[PBEsol] TiWAl₁₀ intermetallic [P312, No. 149], +1% biaxial strain in the (0001) plane: out-of-plane strain ε_⊥ for the (0001) orientation = -0.544 %
[r²SCAN] Mg₂MoInO₆ (magnesium molybdenum indium oxide) [R3, No. 146], -1% biaxial strain in the (0001) plane: out-of-plane strain ε_⊥ for the (0001) orientation = 0.824 %
[r2SCAN+rVV10] Sc6SeTe8 [P3m1], -1% biaxial strain in the (0001) plane: out-of-plane strain ε_⊥ for the (0001) orientation = 0.618 %
[PBEsol] Hf₃Si₃N₈ [R3, No. 146], +4.5% biaxial strain in the (0001) plane: out-of-plane strain ε_⊥ for the (0001) orientation = -2.415 %